## pair of bare Cu(111) and, as its reference, amorphous SiO₂ with 4.1 OH/nm², initial uptake of trichloro(cyclopentadienyl)hafnium after the inhibitor aniline (100 Pa; a full layer wherever it stays), p_precursor = 10 Pa
transition-state theory on r2SCAN+rVV10 (no better than guessing on published processes) results
remark: this method missed its lab check on sticking probabilities; first steps on ideal surfaces, not a film's selectivity; one patch of a glass that a learned potential made; the limits are for a further step that takes 1 s or no time; the slab has a lower form; this approach missed its lab check on selectivity; uptake on Cu(111) is rough; uptake on SiO2 may be too low
lower limit of log10 of the uptake rate on Cu(111) over that on SiO2 (150 °C): -41.3
lower limit of log10 of the uptake rate on Cu(111) over that on SiO2 (250 °C): -33.2
lower limit of log10 of the uptake rate on Cu(111) over that on SiO2 (350 °C): -4.8
upper limit of log10 of the uptake rate on Cu(111) over that on SiO2 (150 °C): -23.8
upper limit of log10 of the uptake rate on Cu(111) over that on SiO2 (250 °C): -19.0
upper limit of log10 of the uptake rate on Cu(111) over that on SiO2 (350 °C): 2.8